{"formula": "pristine monoclinic HfO₂(001)", "case": "surface Hf atom (bonded to 6 O, and to F of the adsorbate; 1.0 Å below the adsorbate-free surface's top heavy atom) beside reacted SiF4 (split into F3Si (on Hf and O) and F (on Hf)), adsorption density 0.95 nm⁻²", "xc": "r2SCAN ΔSCF on r2SCAN+rVV10 geometries", "remark": "its lab check passed, but had no case like this; the surface is metastable, as it has a lower form; other products may be lower; less sure for a transition metal in a compound", "EB(Hf 4f7/2) − EB(substrate Hf 4f7/2) [eV]": -0.02, "Hf 4f7/2 BE shift from the substrate line (initial-state part only) [eV]": -0.18, "Hf 4f7/2 XPS shift due to final-state effects, measured from the substrate's own peak [eV]": 0.16}